Calculated properties

- Al2Ru3TaTi4 in #99, neutral Ru_{Al} (next to 4 Al, 2 Ru and 8 Ti), 40-atom cell: BEEF-vdW D(E) averaged from about 0.4 eV below to about 0.4 eV above E_F 0.820 states/eV per atom